Simulation summary

According to HSE06 hybrid DFT, the Hf2MoPd(110) surface [Fm-3m] (11.5 Å thick) has an electronic DOS in a window of about ±0.2 eV centered on the Fermi energy of 0.559 states/eV per atom.
At the GGA-PBEsol level, an Al_Ga center (5-fold site) in TbGa6 [P4/nbm] (substitution level 1/24) shows a lattice parameter a of 5.856 angstrom, a c-axis lattice parameter of 7.550 angstrom, a mean dopant-site bond length (CN = 5) of 2.562 angstrom and a volume change per atom of 0.339 %.
According to r2SCAN meta-GGA, a neutral Pb-on-S antisite in MgPbSSe [P2/m] (32-atom cell) has a total magnetization of the cell of 2 μ_B and a maximum local spin moment of 0.551 μ_B.
According to r2SCAN meta-GGA, NaMoIn2F6 [P4/mmm] has a calculated energy gap of 1.07 eV.
According to HSE06 hybrid DFT, the Be2SnSiP4(100) surface [I-4] (7.8 Å thick) has a workfunction of 5.03 eV.
At the r2SCAN meta-GGA level, a C_O center in La3BiO [R-3m] (substitution level 1/7) shows an energy of substitution of 4.75 eV.
According to HSE06 hybrid DFT, the Ga2GeTe(110) surface [I-42d] (4.2 Å thick) has an average nearest-neighbor distance of 2.495 angstrom, a distance between the top and bottom atomic planes of the slab of 3.000 angstrom and a closest atom–atom distance of 2.448 angstrom.
At the r2SCAN meta-GGA level, the NbCoNiAl(110) surface [F-43m] (8.3 Å thick) shows an average nearest-neighbor distance of 2.492 angstrom, a distance between the top and bottom atomic planes of the slab of 6.408 angstrom and a closest atom–atom distance of 2.417 angstrom.
At the GGA-PBEsol level, a Se_Cd center in chalcopyrite CdSnAs2 (substitution level 1/8) (remark: doubtful) shows an energy of substitution of 1.56 eV.
According to HSE06 hybrid DFT, the (100) surface of YRh2Zn4 [P42/mnm] (11.0 Å film) has a workfunction of 3.97 eV.
At the PET-OMat-S (machine-learned potential) level, Na6Ca3Ge3Se2Br16 [P1] (large pair separation) shows a pair interaction energy E_int (negative values indicate attraction) of -0.101 eV.
At the GGA-PBEsol level, a Co_i⁰ center in FeCoNi4S8 [I-4m2] (28-site supercell) shows an electronic DOS in a window of about ±0.4 eV centered on the Fermi energy of 0.512 states/eV per atom.
According to GGA-PBEsol, V6Cu3Ag [Amm2] (remark: doubtful: it relaxed to a cell whose proportions differ from the given one's by over 8%) has an electronic DOS in a window of about ±0.4 eV centered on the Fermi energy of 0.791 states/eV per atom and a ΔH_mix relative to V3Cu2 (I4/mmm) and V3Ag2 (I4/mmm) of 25.31 meV/atom.
At the r2SCAN meta-GGA level, the CoAu5In4(010) surface [Cm] (8.8 Å thick) (remark: doubtful) shows a workfunction of 4.37 eV.
At the rMGGAC level, Pb2Sn2Se3Te [Amm2] shows an average electron effective mass of 0.22 m0.
At the HSE06 hybrid DFT level, the MoRh2Co(100) surface [I4/mmm] (5.6 Å thick) (remark: doubtful: it includes the strain energy of another functional's geometry) shows an E_surf of 2.82 J m⁻².
At the MACE-MPA-0 (machine-learned potential) level, Ru2PtNiAl4 [P4mm] shows a lowest ω_opt(Γ) (< 0 if imaginary) of 73.11 cm-1.
At the HISS level, Sc5SnBi4 [I4/m] shows an electronic DOS in a window of about ±0.2 eV centered on the Fermi energy of 0.214 states/eV per atom.
At the GGA-PBEsol level, Sc4Rh8Zn2InGe [C2/m] shows a polycrystalline longitudinal sound velocity of 5.529 km s⁻¹, a polycrystalline shear wave velocity of 2.916 km s⁻¹ and a Debye temperature from elastic wave velocities of 394.6 K.
At the r2SCAN meta-GGA level, CaMg2V2O8 [R3m] (remark: doubtful) shows a mh* (harmonic average over directions) of 1.867 m0.
According to LDA+U, an O_F center (site 1 of 3) in NiBiF5 [C2/c] (substitution level 1/20) (remark: not the ground state) has a total magnetization of the cell of 9 μ_B and a maximum local spin moment of 1.873 μ_B.
According to GGA-PBEsol, Y2IrIn [P4/mmm] has an electronic DOS in a window of about ±0.4 eV centered on the Fermi energy of 0.570 states/eV per atom.
According to TM, Hf3Zr2Mn [Cmmm] (remark: doubtful: it includes the strain energy of another functional's geometry) has a formation energy of -0.04 eV per atom.
At the vdW-DF2 level, the RuPtNi3Al5(110) surface [P4mm] (6.3 Å thick) (remark: doubtful: it includes the strain energy of another functional's geometry) shows an E_surf of 1.06 J m⁻².
At the MS-PBEl level, a Ta_Zr center in rock-salt ZrN [Fm-3m] (substitution level 1/27) (remark: doubtful: it includes the strain energy of another functional's geometry) shows an energy of substitution of 2.06 eV.
According to DFT-LDA, LaCuAl3 [Fmm2] has an electronic DOS in a window of about ±0.4 eV centered on the Fermi energy of 0.272 states/eV per atom.
At the GGA-PBEsol level, Ti7AlO12 [P1] (remark: doubtful) shows a ΔH_mix relative to Al2O3 (Pbcn) and Ti2O3 (Pbcn) of 23.15 meV/atom.
According to PET-MAD-S 1.6 (machine-learned potential), Hf4C2SbAs [P-6m2] has a mean atomic volume of 16.4 Å³ per atom.
According to DFT-LDA, B4PAs2Sb [R3m] (remark: doubtful: it includes the strain energy of another functional's geometry) has a formation energy of 0.05 eV per atom.
According to SOGGA, CaZrP2 [R3m] (remark: doubtful: it includes the strain energy of another functional's geometry) has a formation energy of -1.17 eV per atom.
According to PET-MAD-S 1.6 (machine-learned potential), a Mg_Ca center (15-fold site) in Ca2Ni12P7 [P-6] (substitution level 1/4) has an energy of substitution of 1.41 eV.
According to r2SCAN meta-GGA, Ta6SbAs8P3 [Cm] (far pair) (remark: doubtful: the reference from which the result counts may be unsound) has a pair interaction energy E_int (negative values indicate attraction) of -0.045 eV.